Simulation summary

amorphous zirconia with an Ir3La overlayer / r2SCAN (remark: a learned potential made the glass; this method failed a lab check: effective work function on HfO₂) / effective work function: 3.840 eV
amorphous hafnium oxide with a crystalline NbTi overlayer, with 7 O/nm² at the interface / r2SCAN (remark: a learned potential made the glass; this method failed its lab check) / effective work function: 3.746 eV
GaZr on amorphous ZrO2 / r2SCAN (remark: a learned potential made the glass; this method failed a lab check: effective work function on HfO₂) / effective work function: 3.847 eV
amorphous alumina with a Ta3Mn overlayer / r2SCAN (remark: a learned potential made the glass; this method failed a lab check: effective work function on HfO₂) / effective work function: 3.987 eV
amorphous hafnium oxide with a crystalline V3NbC4 overlayer / r2SCAN (remark: a learned potential made the glass; this method failed its lab check) / effective work function: 4.631 eV
amorphous zirconia with a crystalline MoYC2 overlayer / r2SCAN (remark: a learned potential made the glass; this method failed its lab check) / effective work function: 3.668 eV
amorphous alumina with a Tc3Nb overlayer / r2SCAN (remark: a learned potential made the glass; this method failed a lab check: effective work function on HfO₂) / effective work function: 4.057 eV
crystalline Ir3Os on amorphous HfO2 with 2 O/nm² between them / r2SCAN (remark: a learned potential made the glass; this method failed its lab check) / effective work function: 5.240 eV